## In2O3 in the amorphous phase, In atom (bonded to 6 O; 3.31 Å from the defect) at interstitial H (charge -1; as a hydroxyl; nearest metals In at 2.5 Å, In at 2.6 Å, In at 2.8 Å, In at 2.9 Å and In at 3.3 Å)
LAK on r2SCAN geometries results
remark: such values missed their lab check, which had only other elements; a learned potential made the glass; it may ionize in a larger cell; metals trap two of the electrons, and in HSE06 such forms are almost never as stable as charge +1; the sign means little, as η is near 1
indium-115 quadrupolar coupling C_Q: 204 MHz

## zinc-blende CdS (F-43m), I on S's site, with the pure elements as reservoirs
hybrid DFT (HSE06) results
remark: not checked against measurements
defect formation energy with EF halfway between the VBM and CBM: 0.12 eV
stable charge state q at midgap EF: 1 e
defect formation energy of the +1 charge state for EF at the valence band edge: -0.94 eV

## 2H-MoS2 (P63/mmc), C_S-W_Mo pair, 2H polytype, at the measured lattice, charge -1, Cs symmetry, local vibrational mode: the 2nd highest of 3
DFT (PBEsol) results
mode frequency (harmonic): 581 cm^-1

## splitting of Mo(PF3)2* into Mo(PF3)* and PF3* on the Mo5Si3(110) surface with silicon as the outermost layer
optB88-vdW//rev-vdW-DF2 results
remark: this method puts whole depositions too far uphill; a ligand is bound by another atom than usual
surface reaction energy ΔE, each adsorbate in its own cell: 0.39 eV

## TaSi2 (P6222), Pd solute, chemical potentials bounded by the elemental phases or spontaneous vacancy formation, competing compounds not considered
RPBE on r2SCAN geometries results
remark: not checked against measurements
Q_int (equilibrium, Ta-rich, from the most stable site): 4.39 eV
Q_int (equilibrium, Si-rich, from the most stable site): 3.79 eV

## perovskite BaTiO3 with 1 Sc for Ti and 1 interstitial H in 8 formula units, lowest arrangement found, stress-free, space group P1, pseudocubic axes a ≤ b ≤ c, single domain at 0 K and fixed strain
r2SCAN+rVV10 with PBEsol's Born charges and ε∞ results
remark: this method missed its lab check; functionals disagree over twofold along one direction; the cell is polar, so this may be a frozen ferroelectric's response
lowest principal value of the static dielectric constant κ: 28.6
intermediate principal value of the static permittivity tensor: 41.1
static relative permittivity εr (maximum principal value): 62.5

## bilayer of WSiGeN4 (N-Ge-N-W-N-Si-N from the bottom) on WSiGeN4 (N-Si-N-W-N-Ge-N from the bottom) in AbBcBbA AcCbCcA stacking, stacking listed bottom to top, anions in uppercase
r2SCAN+rVV10 results
remark: not checked against measurements
stacking energy relative to AbBcBbA BaAcAaB: 90.68 meV per unit cell
distance from the top atomic plane of the lower layer to the bottom atomic plane of the upper layer: 3.384 Å

## 2H-phase WSe2 (P63/mmc) with 2.08% Cl-for-Se substitution (dopant concentration 6.7×10²⁰ cm⁻³), layered bulk crystal, periodic neutral dopants, pristine r2SCAN+rVV10 cell, no SOC
LAK on r2SCAN+rVV10 geometries results
remark: not checked against measurements
root-mean-square matrix element for electron scattering by dopants, multiplied by the cell volume, at wavevector transfer 0.64 Å⁻¹ and 0.01 eV from the band edge: 41 eV Å³

## a-SiBCN containing 8 at.% H (Si28B24N54C8H10 cell), reaction Si-N + CH3OH → Si-OCH3 + H-N of one molecule with one Si-N bond, for one representative 1.78 Å Si–N bond, attacked Si coordinated by 4 N, leaving N by 3 Si, at 111° and 122° to the breaking bond
PBE0-D3(BJ) on r2SCAN+rVV10 geometries results
remark: barely checked against measurements; the glass is a bond-switching model; other bonds change too; this glass's gap and easiest reactions may be those of defects; probably about 0.2 eV too low, to judge by coupled cluster on molecules
E(TS) − E(free molecule) − E(empty glass): 2.12 eV
ΔE‡ relative to the molecule's lowest minimum beside the bond: 0.93 eV

## bare Pd(111), surface Pd atom (bonded to 9 Pd, and to N and 3 Si of the adsorbate; 0.1 Å below the adsorbate-free surface's top heavy atom) beside reacted trisilylamine (split into H6NSi3 (on Pd) and 3 × H (on Pd)), coverage 0.95 per nm²
r2SCAN on r2SCAN+rVV10 geometries results
remark: other products may be lower
ground-state Bader charge of Pd: -0.01 e
Bader charge of Pd with the core hole (hole charge included): 0.20 e

## rearranged, fluorinated (-111) surface of monoclinic HfO2 with fluorine on it, after adsorbing 1.5 molecules of HF per square nanometer, removal of one surface atom as HfF4(g), surface area of 1.31 nm² per cell
RPBE//r2SCAN+rVV10 results
remark: not checked against measurements; a rebuilt layer, which a real surface needn't reach; an upper bound
E_removal (easiest site found, any ligands from the surface): 1.24 eV

## the reaction cyclo[CCH2CH2CHCHCH2CHCH]* → cyclo[CCH2CH2CHCCH2CHCH]* + H* on Rh(100)
RPBE//rev-vdW-DF2 results
Ea from the adsorbed reactant: 0.37 eV

## NH2/NH-terminated β-Si3N4(0001) (6.0 and 6.0 nm⁻², respectively), reaction N-H* + Ta(NtBu)(NMe2)3 → N-Ta(NtBu)(NMe2)2* + HNMe2 (first ligand exchange), in-plane supercell area of 1.50 nm²
HSE06-D3(BJ)//r2SCAN+rVV10 results
remark: r2SCAN+rVV10 missed its lab check on barriers
transition-state energy above the adsorbed reactants: 0.77 eV
saddle-point energy relative to the reactant asymptote: -0.21 eV
Ea,rev (from adsorbed products): 0.64 eV
overall Ea (max. rise from any state to a later state, incl. desorption): 0.77 eV

## F⁻ cleavage of Si-C in SiF3-C2H5(aq), a cluster model of a low-κ film as made or after plasma, 3 additional explicit water molecules, 1 M etchant, associative mechanism
DLPNO-CCSD(T)/CBS//B3LYP-D4 plus ωB97M-V/SMD solvation results
remark: this method missed its lab check
Δ‡G at 25 °C (greatest increase from the reactants or any preceding local minimum, counting those off the path): 135.2 kJ mol⁻¹
log10 of the pseudo-first-order Eyring rate constant per bond in s⁻¹ at 25 °C and 1 mol/L etchant: -10.9

## adsorbate-free Cu(111), F atom (bonded to Nb; F-Nb 1.84 Å) of intact adsorbed NbF5, adsorbed at a surface density of 1.14 × 10¹⁴ per cm²
r2SCAN ΔSCF on r2SCAN+rVV10 geometries results
remark: not checked against measurements
initial-state part of the F 1s shift (relative to F bonded to Nb in gaseous NbF5, a mean over 5 such atoms, after adding the adsorbate-free surface's work function): 0.09 eV

## Ga2O3 in the amorphous phase, Ga atom (bonded to 4 O; 3.15 Å from the defect) at an O vacancy (charge +2; the missing O was bonded to 3 Ga; nearest metals Ga at 1.9 Å, Ga at 1.9 Å, Ga at 2.0 Å, Ga at 3.1 Å and Ga at 3.2 Å)
HSE06 on r2SCAN geometries results
remark: such values missed their lab check; a learned potential made the glass
nuclear quadrupole coupling constant C_Q of ⁷¹Ga: 13.9 MHz

## 4H-SiC, Mg_Si-P_C pair, on the quasi-cubic site of C and the quasi-cubic site of Si, net spin 3 μB at charge +2 and 2 μB at charge +1
hybrid DFT (HSE06) results
remark: the spin is unsure; such values missed their lab check
Franck–Condon relaxation energy in charge state +2 after a vertical transition from charge state +1: 0.35 eV
HR factor, q = +2, starting at the q = +1 geometry: 5.7
ħω_eff, charge state q = +2, along the +2/+1 configuration coordinate: 53 meV
Franck–Condon relaxation energy in charge state +1 after a vertical transition from charge state +2: 0.39 eV
HR factor, q = +1, starting at the q = +2 geometry: 6.0
ħω_eff, charge state q = +1, along the +2/+1 configuration coordinate: 57 meV

## fluorinated α-Al2O3(0001) with 10.2×10¹⁴ F/cm², reaction Al(OiPr)* + 2 F* → Al vacancy + AlF2(OiPr)(g) at a top Al atom (originally bonded to 3 F and 3 O), rebuilt surface geometry, in-plane cell area 1.37 nm²
ωB97M-V//r2SCAN+rVV10 results
remark: not checked against measurements; the surface has many rebuilt forms, and lower ones may exist
energy required for desorption of the etch product: 5.84 eV

## (001) surface of hydroxylated monoclinic ZrO2, 7.5 bridging OH groups per nm², following adsorption of 1.9 HF per nm², reaction HF(g) → HF(surface, split or whole), surface area of 1.07 nm² per cell
rev-vdW-DF2//r2SCAN+rVV10 results
remark: not checked against measurements
mean differential reaction energy over the range from zero to this coverage: -1.41 eV
average reaction energy from 0.9 per nm² to this coverage: -1.48 eV

## ferroelectric LiTaO3 (R3c), Pb on Ta's site
DD-RSH-CAM results
r_min(Pb–O), charge state q = +3: 2.03 Å
off-center distance of the Pb dopant, charge state +3: 0.13 Å
r_min(Pb–O), charge state q = -1: 2.07 Å
off-center distance of the Pb dopant, charge state -1: 0.01 Å
r_min(Pb–O), charge state q = -3: 2.29 Å
off-center distance of the Pb dopant, charge state -3: 0.18 Å

## reaction Ni(EtCp)2(g) + Al(CH3)3(g) + 1/2 H2(g) → NiAl(s) + 2 cyclo[C(CHCH3)CHCHCHCH](g) + 3 CH4(g)
r2SCAN+rVV10//rev-vdW-DF2 results
remark: this method missed its lab check, putting depositions too far uphill
electronic energy change of the reaction, ΔE: -1.45 eV
Gibbs free energy change at 200 °C for gaseous reactants and products each at 1 bar: -2.89 eV
Gibbs free energy change at 300 °C for gaseous reactants and products each at 1 bar: -3.18 eV
Gibbs free energy change at 400 °C for gaseous reactants and products each at 1 bar: -3.46 eV

## CuCl (110) surface, reaction Cu* + Cl* + 2 N2H4(g) → Cu vacancy + CuCl(N2H4)2(g) at a top Cu atom (originally bonded to 3 Cl), surface area of 1.60 nm² per cell
rev-vdW-DF2//r2SCAN+rVV10 results
remark: not checked against measurements; the whole slab distorted, so it may not be the real surface
total reaction energy per atom removed: 0.18 eV

## h-BN, B_N-Be_B pair, at the measured lattice, charge 0, spin 1/2, about Cs symmetry, nucleus: N with 3 B at 1.44 to 1.45 Å, 3.33 Å from the atom with the most spin, mean of 2 alike
hybrid DFT (HSE06) results
¹⁴N HFC principal value Aii (lowest in magnitude): 1.59 MHz
¹⁴N principal hyperfine coupling constant (middle by magnitude): 1.63 MHz
principal ¹⁴N hyperfine coupling constant of largest magnitude: 4.00 MHz
core-polarization contribution to the ¹⁴N isotropic hyperfine coupling constant: -0.65 MHz

## Al2O3 on Al0.25Ga0.75N(0001), Al atom (bonded to 1 H at 1.60 Å and 3 O at 1.72 to 1.80 Å; bonded to the added H; 4.3 Å into the amorphous Al2O3 from the interface at the Ga face (0001) of Al0.25Ga0.75N) at interstitial H (charge -1; 3.4 Å into the amorphous Al2O3 from the interface at the Ga face (0001) of Al0.25Ga0.75N) in a stack
HSE06 ΔSCF results
remark: atoms' shifts narrowly missed their lab check; one small model of the interface; the glass has partly ordered; the frozen core made Al's shifts 12% off in test molecules
EB(Al 2p, with defect) − EB(Al 2p, same atom without defect): -0.60 eV